Calculated properties

* K2MnGeF6 (space group R-3), -2% biaxial strain in the (0001) plane: PET-OMat-S (machine-learned potential) strain energy E_s 3.641 meV per atom, mean biaxial stress (tension positive) -1.792 GPa
* Ag2GeS3 (space group Cc), under biaxial strain of +3% in the (001) plane, other dimensions fixed: PBEsol strain energy E_s 15.58 meV per atom, mean biaxial stress (tension positive) 3.814 GPa
* D019 Ti3Sn (space group P6_3/mmc), under uniaxial strain of +0.75% in the [0001] direction: PBEsol strain energy E_s 0.321 meV per atom, uniaxial stress (tension positive) 1.454 GPa
* Ta7Cu6 (space group R-3m), biaxial ε_∥ = +1%, (0001) plane: ADP (force field) strain energy E_s 2.597 meV per atom, mean biaxial stress (tension positive) 2.659 GPa